DFT results

Ti6MoCu (I4/mmm) by DFT-PBEsol → lowest zone-centre optic mode frequency (negative when imaginary) 140.6 cm⁻¹
rhombohedral Co2Fe2Mn3 (R-3m, no. 166) by MACE-MPA-0 (machine-learned potential) → lowest zone-centre optic mode frequency (negative when imaginary) 61.04 cm⁻¹
FrRbO4 (C2/m) by DFT-PBEsol → lowest zone-centre optic mode frequency (negative when imaginary) 54.49 cm⁻¹
LaSc2Ga4 (Immm) by PET-MAD-S 1.6 (machine-learned potential) → lowest zone-centre optic mode frequency (negative when imaginary) 81.63 cm⁻¹
monoclinic Cd2BaCs2O4 (C2/m, no. 12) by DFT (LDA) → lowest zone-centre optic mode frequency (negative when imaginary) 48.17 cm⁻¹
Pd3NiCu2 (P4/mmm) by PET-OMat-S (machine-learned potential) → lowest zone-centre optic mode frequency (negative when imaginary) 103.4 cm⁻¹
tetragonal Al5RhIr4 (P4/mmm, no. 123) by DFT-PBEsol → lowest zone-centre optic mode frequency (negative when imaginary) 64.66 cm⁻¹
orthorhombic AlGa2Au3 (Pmmn, no. 59) by MACE-MPA-0 (machine-learned potential) → lowest zone-centre optic mode frequency (negative when imaginary) 28.91 cm⁻¹
monoclinic Zr6C5O (C2/m, no. 12) by DFT-PBEsol → lowest zone-centre optic mode frequency (negative when imaginary) 174.9 cm⁻¹
monoclinic ThLi2K2S4 (C2/m, no. 12) by PET-MAD-S 1.6 (machine-learned potential) → lowest zone-centre optic mode frequency (negative when imaginary) 70.18 cm⁻¹
MgZr2Pt (P4mm) by PET-OMAD-S (machine-learned potential) → lowest zone-centre optic mode frequency (negative when imaginary) 111.3 cm⁻¹
La2AgSn2 (P4/mbm) by PET-OMat-S (machine-learned potential) → lowest zone-centre optic mode frequency (negative when imaginary) 13.61 cm⁻¹